Calculated properties

YMgAg (P-62m); r2SCAN meta-GGA; ħω_p: 3.86 eV; √⟨v_F²⟩: 4.12 ×10⁵ m/s; λ × ρ_0: 15.2 ×10⁻¹⁶ Ω m²; lowest plasma frequency ω_p: 3.34 eV; maximum plasma frequency: 4.72 eV; ρλ product along the best axis: 9.30 ×10⁻¹⁶ Ω m²
Sr2GaSn3 (Pmm2); r2SCAN meta-GGA; ħω_p: 4.55 eV; √⟨v_F²⟩: 8.21 ×10⁵ m/s; λ × ρ_0: 20.5 ×10⁻¹⁶ Ω m²; lowest plasma frequency ω_p: 3.38 eV; maximum plasma frequency: 5.96 eV; ρλ product along the best axis: 13.5 ×10⁻¹⁶ Ω m²
AgCu2IrCl8 (P-1); r2SCAN+U; ħω_p: 0.97 eV; √⟨v_F²⟩: 1.23 ×10⁵ m/s; λ × ρ_0: 68.5 ×10⁻¹⁶ Ω m²; lowest plasma frequency ω_p: 0.68 eV; maximum plasma frequency: 1.27 eV; ρλ product along the best axis: 41.4 ×10⁻¹⁶ Ω m²
AgGa2Te4 (P-42m); r2SCAN+rVV10; ħω_p: 2.71 eV; √⟨v_F²⟩: 4.44 ×10⁵ m/s; λ × ρ_0: 31.0 ×10⁻¹⁶ Ω m²; lowest plasma frequency ω_p: 1.28 eV; maximum plasma frequency: 3.19 eV; ρλ product along the best axis: 23.3 ×10⁻¹⁶ Ω m²
Ru2Rh (Cmcm); r2SCAN meta-GGA; ħω_p: 6.62 eV; √⟨v_F²⟩: 5.20 ×10⁵ m/s; λ × ρ_0: 6.37 ×10⁻¹⁶ Ω m²; lowest plasma frequency ω_p: 4.67 eV; maximum plasma frequency: 7.46 eV; ρλ product along the best axis: 5.01 ×10⁻¹⁶ Ω m²
NbMnRuAl (F-43m); r2SCAN meta-GGA; ħω_p: 3.03 eV; √⟨v_F²⟩: 3.34 ×10⁵ m/s; λ × ρ_0: 18.6 ×10⁻¹⁶ Ω m²
Hf4Co2In4Sn (P2/m); r2SCAN meta-GGA; ħω_p: 2.86 eV; √⟨v_F²⟩: 3.97 ×10⁵ m/s; λ × ρ_0: 26.5 ×10⁻¹⁶ Ω m²; lowest plasma frequency ω_p: 2.15 eV; maximum plasma frequency: 3.63 eV; ρλ product along the best axis: 18.6 ×10⁻¹⁶ Ω m²
Ba2AgSe3 (Cmcm); r2SCAN+rVV10; ħω_p: 1.49 eV; √⟨v_F²⟩: 2.10 ×10⁵ m/s; λ × ρ_0: 48.2 ×10⁻¹⁶ Ω m²; lowest plasma frequency ω_p: 1.05 eV; maximum plasma frequency: 2.06 eV; ρλ product along the best axis: 25.7 ×10⁻¹⁶ Ω m²
NiAs-type cobalt monoselenide; r2SCAN meta-GGA; ħω_p: 5.37 eV; √⟨v_F²⟩: 5.84 ×10⁵ m/s; λ × ρ_0: 11.0 ×10⁻¹⁶ Ω m²; lowest plasma frequency ω_p: 4.69 eV; maximum plasma frequency: 6.52 eV; ρλ product along the best axis: 7.34 ×10⁻¹⁶ Ω m²
SmCrGe3 (P63/mmc); r2SCAN meta-GGA; ħω_p: 2.19 eV; √⟨v_F²⟩: 4.09 ×10⁵ m/s; λ × ρ_0: 44.9 ×10⁻¹⁶ Ω m²; lowest plasma frequency ω_p: 1.34 eV; maximum plasma frequency: 2.52 eV; ρλ product along the best axis: 34.8 ×10⁻¹⁶ Ω m²
SrPdScSe3 (Cmcm); r2SCAN meta-GGA; ħω_p: 2.01 eV; √⟨v_F²⟩: 2.61 ×10⁵ m/s; λ × ρ_0: 34.3 ×10⁻¹⁶ Ω m²; lowest plasma frequency ω_p: 0.98 eV; maximum plasma frequency: 2.44 eV; ρλ product along the best axis: 22.9 ×10⁻¹⁶ Ω m²
Ti4VZn (C2/m); r2SCAN meta-GGA; ħω_p: 2.18 eV; √⟨v_F²⟩: 2.03 ×10⁵ m/s; λ × ρ_0: 23.1 ×10⁻¹⁶ Ω m²; lowest plasma frequency ω_p: 1.51 eV; maximum plasma frequency: 2.52 eV; ρλ product along the best axis: 18.7 ×10⁻¹⁶ Ω m²
WFe4Ni (F-43m); r2SCAN meta-GGA; ħω_p: 3.64 eV; √⟨v_F²⟩: 2.61 ×10⁵ m/s; λ × ρ_0: 10.7 ×10⁻¹⁶ Ω m²; transport spin polarization P_t: -7 %
SrYSe2 (R-3m); r2SCAN+rVV10; ħω_p: 4.25 eV; √⟨v_F²⟩: 6.97 ×10⁵ m/s; λ × ρ_0: 19.7 ×10⁻¹⁶ Ω m²; lowest plasma frequency ω_p: 3.67 eV; maximum plasma frequency: 4.51 eV; ρλ product along the best axis: 17.7 ×10⁻¹⁶ Ω m²
Ni5Zn6 (Immm); r2SCAN meta-GGA; ħω_p: 4.89 eV; √⟨v_F²⟩: 4.99 ×10⁵ m/s; λ × ρ_0: 11.6 ×10⁻¹⁶ Ω m²; lowest plasma frequency ω_p: 4.31 eV; maximum plasma frequency: 5.46 eV; ρλ product along the best axis: 9.43 ×10⁻¹⁶ Ω m²
ScMnB4 (Pbam); r2SCAN meta-GGA; ħω_p: 2.59 eV; √⟨v_F²⟩: 3.00 ×10⁵ m/s; λ × ρ_0: 23.8 ×10⁻¹⁶ Ω m²; lowest plasma frequency ω_p: 2.41 eV; maximum plasma frequency: 2.90 eV; ρλ product along the best axis: 20.3 ×10⁻¹⁶ Ω m²
ordered SrMg0.5Zn0.5Pd (Ibam); r2SCAN meta-GGA; ħω_p: 3.27 eV; √⟨v_F²⟩: 5.39 ×10⁵ m/s; λ × ρ_0: 27.7 ×10⁻¹⁶ Ω m²; lowest plasma frequency ω_p: 2.12 eV; maximum plasma frequency: 3.73 eV; ρλ product along the best axis: 22.1 ×10⁻¹⁶ Ω m²
ZrFe4B4 (P42/nmc); r2SCAN meta-GGA; ħω_p: 1.68 eV; √⟨v_F²⟩: 1.83 ×10⁵ m/s; λ × ρ_0: 35.4 ×10⁻¹⁶ Ω m²; lowest plasma frequency ω_p: 1.27 eV; maximum plasma frequency: 1.84 eV; ρλ product along the best axis: 30.8 ×10⁻¹⁶ Ω m²
VRuGe (P-3m1); r2SCAN meta-GGA; ħω_p: 3.63 eV; √⟨v_F²⟩: 3.26 ×10⁵ m/s; λ × ρ_0: 13.3 ×10⁻¹⁶ Ω m²; lowest plasma frequency ω_p: 3.54 eV; maximum plasma frequency: 3.68 eV; ρλ product along the best axis: 13.0 ×10⁻¹⁶ Ω m²
PdAu2Al6 (Immm); r2SCAN meta-GGA; ħω_p: 7.47 eV; √⟨v_F²⟩: 10.9 ×10⁵ m/s; λ × ρ_0: 10.0 ×10⁻¹⁶ Ω m²; lowest plasma frequency ω_p: 7.19 eV; maximum plasma frequency: 7.75 eV; ρλ product along the best axis: 9.32 ×10⁻¹⁶ Ω m²
Sc3RhIr2Sn3 (P-62m); r2SCAN meta-GGA; ħω_p: 3.56 eV; √⟨v_F²⟩: 4.58 ×10⁵ m/s; λ × ρ_0: 18.5 ×10⁻¹⁶ Ω m²; lowest plasma frequency ω_p: 2.90 eV; maximum plasma frequency: 4.61 eV; ρλ product along the best axis: 11.7 ×10⁻¹⁶ Ω m²
CoNi12Ge3 (P4/mmm); r2SCAN meta-GGA; ħω_p: 2.24 eV; √⟨v_F²⟩: 1.82 ×10⁵ m/s; λ × ρ_0: 22.6 ×10⁻¹⁶ Ω m²; lowest plasma frequency ω_p: 1.64 eV; maximum plasma frequency: 2.49 eV; ρλ product along the best axis: 19.0 ×10⁻¹⁶ Ω m²
CaMnCoSi2 (I-4m2); r2SCAN meta-GGA; ħω_p: 3.29 eV; √⟨v_F²⟩: 4.52 ×10⁵ m/s; λ × ρ_0: 21.6 ×10⁻¹⁶ Ω m²; lowest plasma frequency ω_p: 3.21 eV; maximum plasma frequency: 3.44 eV; ρλ product along the best axis: 21.2 ×10⁻¹⁶ Ω m²
InCrSeF2 (P4/mmm); r2SCAN meta-GGA; ħω_p: 5.26 eV; √⟨v_F²⟩: 8.14 ×10⁵ m/s; λ × ρ_0: 16.4 ×10⁻¹⁶ Ω m²; lowest plasma frequency ω_p: 2.93 eV; maximum plasma frequency: 6.10 eV; ρλ product along the best axis: 12.6 ×10⁻¹⁶ Ω m²
Sc7Sn3N2 (I4/mmm); r2SCAN meta-GGA; ħω_p: 2.30 eV; √⟨v_F²⟩: 2.72 ×10⁵ m/s; λ × ρ_0: 26.0 ×10⁻¹⁶ Ω m²; lowest plasma frequency ω_p: 1.41 eV; maximum plasma frequency: 2.64 eV; ρλ product along the best axis: 19.8 ×10⁻¹⁶ Ω m²
YCu4Al (Cmmm); r2SCAN meta-GGA; ħω_p: 6.00 eV; √⟨v_F²⟩: 6.69 ×10⁵ m/s; λ × ρ_0: 9.63 ×10⁻¹⁶ Ω m²; lowest plasma frequency ω_p: 5.34 eV; maximum plasma frequency: 6.45 eV; ρλ product along the best axis: 8.46 ×10⁻¹⁶ Ω m²
ScGaAl2 (P4/mmm); r2SCAN meta-GGA; ħω_p: 6.01 eV; √⟨v_F²⟩: 8.81 ×10⁵ m/s; λ × ρ_0: 13.1 ×10⁻¹⁶ Ω m²; lowest plasma frequency ω_p: 5.92 eV; maximum plasma frequency: 6.19 eV; ρλ product along the best axis: 12.0 ×10⁻¹⁶ Ω m²
La2Y2Rh3 (I213); r2SCAN meta-GGA; ħω_p: 2.38 eV; √⟨v_F²⟩: 3.08 ×10⁵ m/s; λ × ρ_0: 28.0 ×10⁻¹⁶ Ω m²
Sc2Pd7Au3 (Fmmm); r2SCAN meta-GGA; ħω_p: 3.65 eV; √⟨v_F²⟩: 5.24 ×10⁵ m/s; λ × ρ_0: 20.5 ×10⁻¹⁶ Ω m²; lowest plasma frequency ω_p: 2.67 eV; maximum plasma frequency: 4.11 eV; ρλ product along the best axis: 16.2 ×10⁻¹⁶ Ω m²
Mn5Ni8Sn3 (R-3m); r2SCAN meta-GGA; ħω_p: 5.06 eV; √⟨v_F²⟩: 4.85 ×10⁵ m/s; λ × ρ_0: 11.8 ×10⁻¹⁶ Ω m²; lowest plasma frequency ω_p: 4.47 eV; maximum plasma frequency: 5.33 eV; ρλ product along the best axis: 10.9 ×10⁻¹⁶ Ω m²
HfTi2C3 (Immm); r2SCAN meta-GGA; ħω_p: 3.64 eV; √⟨v_F²⟩: 6.52 ×10⁵ m/s; λ × ρ_0: 25.4 ×10⁻¹⁶ Ω m²; lowest plasma frequency ω_p: 3.62 eV; maximum plasma frequency: 3.66 eV; ρλ product along the best axis: 24.9 ×10⁻¹⁶ Ω m²
Hf2Ga3 (P4/m); r2SCAN meta-GGA; ħω_p: 3.94 eV; √⟨v_F²⟩: 4.87 ×10⁵ m/s; λ × ρ_0: 16.7 ×10⁻¹⁶ Ω m²; lowest plasma frequency ω_p: 3.35 eV; maximum plasma frequency: 4.21 eV; ρλ product along the best axis: 15.7 ×10⁻¹⁶ Ω m²